DFT results

compound & symmetry & functional & energy above the ground-state hull [meV/atom] & ρ_calc [g/cm^3] \\
\hline
barium nickel tungstate & Fm-3m & r2SCAN+U & 0.0 & 7.70 \\